Calculated properties

DFT-PBEsol predicts that tetragonal B1 In1 N2 (space group P-4m2) has a lowest optical phonon at the zone centre (negative if imaginary) of 243.9 cm⁻¹, a mean lattice thermal conductivity at 300 K of 38.08 W/(m K), a lattice thermal conductivity across the c axis at 300 K of 41.39 W/(m K) and a mean lattice thermal conductivity at 300 K with a single isotope of each element of 38.41 W/(m K).

SevenNet-l3i5 (machine-learned potential) gives monoclinic Hg1 S1 Sn1 Te1 (space group C2/m) a volume of 26.8 Å³ per atom.

PBEsol+D3 predicts that CdAlB4 (space group Immm) (on the lattice of MgAlB4) has a density of states within about 0.2 eV of the Fermi level of 0.130 states/eV per atom.

DFT-PBEsol gives IrIn6 (space group P4/mmm) (-2% biaxial strain in the (001) plane) (remark: without LO-TO splitting) a highest zone-center phonon of 166 cm⁻¹.